First-principles data

1. oxygen interstitial close to the amorphous ZrO2/amorphous Al2O3 interface, 2.6 Å into the amorphous Al2O3 from interface 2, bonded to 2 Al + 1 O at charge +2, bonded to 3 Al at charge -2: HSE (remark: one site in one model; a metastable level; the defect moves or rebonds away from this site; not converged with the cell's size; its depth differs with its charge; this method missed its lab check) (-1/-2) charge transition level above the VBM of amorphous ZrO2 1.76 eV, E_C − E_t (-1/-2, a-ZrO2) 3.30 eV, (-1/-2) charge transition level above the VBM of amorphous Al2O3 1.45 eV, E_C − E_t (-1/-2, a-Al2O3) 3.99 eV
2. O vacancy near the amorphous ZrO2/amorphous SiO2 interface, 1.2 Å into the amorphous ZrO2 from interface 1: HISS (remark: one site in one model; a metastable level in HSE06; the same calculation in HSE06 missed its lab check) (+1/0) charge transition level above the VBM of amorphous ZrO2 4.34 eV